Computed values

Within DFT-PBE, LiSbTi<sub>2</sub>S<sub>6</sub> [R3] (under uniaxial strain of +1.5% in the [0001] direction, other dimensions fixed) is found to have an electron effective mass m* of 1.10 m0. Within DFT (LDA), Ge<sub>2</sub>Si [I-4m2] ((110)-plane biaxial strain: +1%) (remark: doubtful: the gap is so narrow that the bands may be inverted) is found to have an electron effective mass m* of 0.26 m0. ordered SrZr<sub>0.5</sub>Ti<sub>0.5</sub>O<sub>3</sub> [P4/mmm] (P = 3 GPa) was studied in DFT-PBE, where its electron effective mass m* equals 0.62 m0. Within GFN1-xTB (tight binding), an atomically thin sheet of molybdenum diselenide (+0.75% equibiaxial in-plane strain) is found to have an electron effective mass m* of 0.58 m0. An atomically thin sheet of ordered GaSe<sub>0.5</sub>S<sub>0.5</sub> was studied in DFT-PBEsol, where its electron effective mass m* equals 0.19 m0. Within PBE+D3(BJ), WMoSe4 [Pmmn] (remark: doubtful: the k-points may have missed a band edge, or a crossing of bands) is found to have an electron effective mass m* of 0.74 m0. ordered Mg<sub>0.5</sub>Cd<sub>0.5</sub>Se<sub>0.25</sub>Te<sub>0.75</sub> [Fmm2] was studied in GLLB-SC, where its electron effective mass m* equals 0.16 m0. ordered Ge<sub>0.5</sub>Si<sub>0.5</sub>O<sub>2</sub> [Cc] (fixed SnSiO<sub>4</sub> cell) was studied in DFT (r2SCAN), where its electron effective mass m* equals 0.52 m0. Sn2BiTaO6 [Pmm2] was studied in rev-vdW-DF2, where its electron effective mass m* equals 0.60 m0. Within WC, SnGeO4 [Cmmm] is found to have an electron effective mass m* of 0.16 m0. Within PBE+D3(BJ), InGa3TeSe3 [P3m1] (-0.8% biaxial strain in the (0001) plane) is found to have an electron effective mass m* of 0.09 m0. TiWO5 [Cc] (+2.4% biaxial strain in the (100) plane, other dimensions held) was studied in PBE+U (remark: doubtful), where its electron effective mass m* equals 1.31 m0. Within revPBE, YScN<sub>2</sub> [P3m1] is found to have an electron effective mass m* of 0.75 m0. Within optB88-vdW, In4GaScN6 [Cm] (on the lattice of In4GaAlN6) is found to have an electron effective mass m* of 0.17 m0. Within DFT-PBEsol, ordered CuIn<sub>0.5</sub>Al<sub>0.5</sub>O<sub>2</sub> [P-3m1] ((0001)-plane biaxial strain: -1.6%) is found to have an electron effective mass m* of 0.52 m0. Within DFT (LDA), orthorhombic silicon diselenide ((100)-plane biaxial strain: -1.5%) (remark: doubtful: it relaxed to a cell whose proportions differ from the given one's by over 8%) is found to have an electron effective mass m* of 0.44 m0.